DFT results

- (101) face of alpha-cristobalite SiO2 with 2.4 O-bound trimethylsilyl groups and 2.4 OH groups per square nanometre, N atom (in a molecule with no bond to the surface; bonded to 2 C and Mo; one of 2 alike) of intact adsorbed Mo(NtBu)2(NMe2)2, adsorbate coverage of 0.61 per nm²: r2SCAN ΔSCF on r2SCAN+rVV10 geometries (remark: not checked against measurements; one of several forms of this termination) N 1s chemical shift of binding energy relative to N bonded to 2 C and Mo in free-molecule Mo(NtBu)2(NMe2)2 -0.80 eV, initial-state part of the N 1s shift (relative to N bonded to 2 C and Mo in gaseous Mo(NtBu)2(NMe2)2) -0.08 eV, final-state (screening) part of the N 1s shift (relative to N bonded to 2 C and Mo in gaseous Mo(NtBu)2(NMe2)2) -0.72 eV